DFT results

[r²SCAN] (111) MgIrPdSn surface (F-43m, cubic), a half layer of Pd termination above Sn: work function = 4.43 eV
[r2SCAN+rVV10] Tm(OH)2Cl (P2_1/m, monoclinic): d_interlayer (bulk) = 6.28 Å, nearest atom-pair distance across the interlayer gap = 2.46 Å
[r²SCAN] Li4Ta3NbO12 (R3), (01-15) surface, ending in O (out of LiO2) over Ta, LiO2, O and Nb and, on the other side, ending in O over LiO (out of LiO2), Ta, O, LiO2, Ta, O, LiO2 and Nb: surface energy γ̄ (mean of top and bottom surfaces) = 1.48 J/m2, average isotropic surface stress (positive = tensile) = -0.8 N/m
[r2SCAN with HSE06 band edges] petedunnite (CaZnSi2O6) (C2/c, monoclinic), lithium substituting for zinc (remark: further charges may be stable): trap level E_t − E_v (0/−1) = 1.32 eV, trap depth E_c − E_t (0/−1) = 4.85 eV
[r2SCAN+rVV10 with HSE06 band edges] TiSnO3 (P2_1/m, monoclinic), titanium on the tin site, in the growth regime where the defect forms most readily: E_f(q = 0, E_F = E_VBM) = 3.02 eV, E_f(q = -1, E_F = E_VBM) = 5.79 eV, E_f(q = -2, E_F = E_VBM) = 8.03 eV, E_f(q = -3, E_F = E_VBM) = 10.61 eV
[r2SCAN+rVV10 with HSE06 band edges] C9H7AgN2 (P2_1, monoclinic), oxygen substituting for nitrogen, 2a site (0.02, 0.51, 0.29), in equilibrium with the host's decomposition products: formation energy with the Fermi level at midgap = 2.67 eV
[HSE] Ca2Sb2S5 (P2_1/c, monoclinic), sulfur on the antimony site, Wyckoff position 4e at (0.38, 0.66, 0.95): trap level E_t − E_v (+1/−1) = 0.88 eV, trap depth E_c − E_t (+1/−1) = 1.26 eV
[r²SCAN] (10-10) TbPt2Sn surface (P6_3/mmc, hexagonal), a half layer of Sn termination above TbPt2: work function = 4.07 eV
[r2SCAN+rVV10] (0001) Rb3Au3Sb2 surface (R-3m, rhombohedral), a half layer of Rb termination above Sb, from the bulk band edges: electron affinity (EA) = 1.65 eV
[r²SCAN] Ca2PtO4 (Pbam), (110) surface, ending in Ca over O: shift of the outer Ca atoms toward the vacuum, relative to the slab midplane = -0.28 Å
[DD-RSH-CAM] beta-silicon nitride, bromine substituting for nitrogen, crystallographic site 2c: x/a = 1/3, y/b = 2/3, z/c = 0.25 (remark: further charges may be stable): zero-phonon line (ZPL) for electron capture at q = +2 = 3.73 eV, lattice reorganization energy λ (e⁻ capture, initial q = +2) = 2.55 eV, average phonon energy ⟨ħω⟩ for electron trapping at a defect of charge +2 = 26 meV, lower bound on the Huang–Rhys factor S for electron capture in charge state +2 = 96.4, classical energy barrier to non-radiative electron capture by the defect in charge state +2 = 0.14 eV, PL peak position for radiative electron capture by the +2 charge state = 1.19 eV
[r²SCAN] (10-10) Ti6Si2B surface (P-62m, hexagonal), Ti termination above Si: surface energy per unit area = 2.65 J/m2
[PBE0] m-zirconium dioxide, niobium substituting for zirconium next to calcium substituting for zirconium: binding energy of the complex for (Ca_{Zr}–Nb_{Zr}) (q = -1) formed from Ca_{Zr} (q = -2) + Nb_{Zr} (q = +1) (> 0 is attractive) = 0.55 eV, binding energy of the complex for (Ca_{Zr}–Nb_{Zr}) (q = -2) formed from Ca_{Zr} (q = -2) + Nb_{Zr} (q = 0) (> 0 is attractive) = 0.12 eV, binding energy of the complex for (Ca_{Zr}–Nb_{Zr}) (q = -3) formed from Ca_{Zr} (q = -2) + Nb_{Zr} (q = -1) (> 0 is attractive) = -0.29 eV
[r²SCAN] (100) Cu3Au-type TiIr3 surface, 2 Ir termination above TiIr: work function = 5.05 eV
[r²SCAN] (10-10) CdZnSeS surface (P3m1, trigonal), CdSe termination above ZnS, from the bulk band edges: ionization energy = 5.95 eV
[r²SCAN] (100) Sr2Pt(OH)8 surface (P2_1/c, monoclinic), H termination above O, H and O: surface energy per unit area = 0.35 J/m2